LDA predicts that Mo3 S3 Se3 Te2 W1 [Pm] (remark: doubtful: it includes the strain energy of another functional's geometry) has a mixing energy relative to WMo3Se6Te2 and WMo3S6Te2 in the Pm structure of -0.962 meV atom⁻¹.